Computed values

r2SCAN run on Ir5CoAl4, (110) film, about 8 Å thick, with Cu for the outermost Co finished: density of states within about 0.2 eV of the Fermi energy = 0.508 states/eV per atom, spin polarization around the Fermi energy = 1.54 %, largest local spin magnetic moment μ_spin = 2.184 μB
PBEsol run on Ge11Si (C2), As substituting for Si, 1 in 4 (remark: doubtful) finished: substitution energy E_sub = 0.2 eV
PBEsol run on rhombohedral CdZn₂S₃ (R3m), Zn-site Ga (site 1 of 2), sublattice concentration 1/8 (remark: doubtful) finished: total spin moment per cell = 0.176 μB, largest local spin magnetic moment μ_spin = 0.036 μB
DD-r2SCANH+SOC run on triclinic Y₃CuSnSeS₆ (P1), short dopant–dopant distance finished: calculated max. energy gap near EF = 2.728 eV, calculated gap between the highest occupied and lowest unoccupied levels = 2.728 eV